| crystal | symmetry | system | functional | remark | result | measured |
|---|---|---|---|---|---|---|
| MoSe$_{6}$W$_{2}$ | P-6m2, hexagonal | - | rev-vdW-DF2 | - | hole effective mass (harmonic mean over directions) 1.004 m₀ | - |
| CoNi | Pmma, orthorhombic | at 20 GPa | DFT-PBEsol | doubtful | E$_{MAE}$ (easy axis > 0) 0.000 meV per atom; magnetocrystalline anisotropy energy density (positive for an easy axis) 0.000 MJ/m³ | Co0.5Ni0.5 (alloy, Fm-3m) at ambient pressure: magnetic anisotropy constant = -0.0108 MJ/m³ (293 K, K1; composition in %) |